formula & symmetry & case & theory & remark & theoretical band gap [eV] & experiment \\
\hline
orthorhombic GaYTe$_3$ & Cmc2$_1$, no. 36 & - & r²SCAN+D3(BJ)-ATM & - & 0.70 & - \\
Ba2CuZnGe2 & P-6m2 & on the lattice of Ba2CuZnSn2 & rSCAN & - & 0.00 & - \\
rhombohedral Al$_2$GaInN$_4$ & R3m, no. 160 & (0001) plane strained biaxially by -3.6% & SCAN+rVV10 & - & 1.14 & - \\
rhombohedral TlBaSCl & R3m, no. 160 & - & sX-LDA & - & 2.95 & - \\
open-framework Si (Si24) & - & +1% (010) biaxial strain, out-of-plane dimension fixed & LDA & - & 0.39 & unstrained Si (Si24, orthorhombic, Cmcm): band gap = 1.3 eV (direct, approximate value) \\
hexagonal MoN & P6$_3$/mmc, no. 194 & (10-10) plane strained biaxially by -1.2% & rev-vdW-DF2 & - & 0.00 & unstrained MoN (phase not stated): band gap = 0 eV (a metal, no gap) \\
Ba₄Mg₂CuAuSn₄ & Imm2, No. 44 & - & HSE06 & - & 0.00 & - \\
AgNi4Zn5 & P4/mmm & - & LAK & - & 0.00 & - \\
orthorhombic Al$_2$GaScN$_4$ & Cmmm, no. 65 & - & B1WC & - & 3.39 & - \\
tetragonal RhZr$_2$Y & P4mm, no. 99 & - & r²SCAN & - & 0.00 & - \\
triclinic Al$_4$S$_4$BrClI$_2$ & P1, no. 1 & - & PBEsol+D3(BJ) & - & 1.74 & - \\
rhombohedral ThSrCl$_6$ & R-3, no. 148 & - & r²SCAN0 & - & 7.78 & - \\
orthorhombic Pd$_2$Co$_3$La & Cmmm, no. 65 & [010] axis strained uniaxially by -1% & PBEsol & - & 0.00 & - \\
monoclinic InScRbCsO$_4$ & P2/m, no. 10 & in the CsRbTlInO$_4$ lattice & r²SCAN & - & 2.90 & - \\
trigonal Al$_3$Sc$_2$YN$_6$ & P3m1, no. 156 & - & PBEsol & doubtful: the gap is so narrow that the bands may be crossed or inverted & 0.05 & - \\
MgZnCdSe2Te & Cm & - & HISS & - & 1.90 & - \\
tetragonal TiHfN$_2$O & I4mm, no. 107 & - & HSE06 & - & 2.15 & - \\
trigonal AlInBaGe$_2$ & P3m1, no. 156 & - & HSE12s+SOC & - & 0.00 & - \\
hexagonal IrY & P6$_3$/mmc, no. 194 & in the LaIr lattice & PBEsol+U & - & 0.00 & - \\
tetragonal CuRu$_4$Nb$_3$ & I4/mmm, no. 139 & -3.6% (001) biaxial strain, out-of-plane dimension fixed & HSE06 & - & 0.00 & - \\
rhombohedral Al$_2$GaInO$_6$ & R-3, no. 148 & [0001] axis strained uniaxially by +1% & HSE06 & - & 4.92 & - \\
In3Al4P6As & R3m & - & RS-DDH & - & 1.90 & - \\
tetragonal InAlPd$_4$Sc$_6$ & I4/mmm, no. 139 & - & r²SCAN+rVV10 & - & 0.00 & - \\
PdIn6 & P4/mmm & - & LDA & - & 0.00 & - \\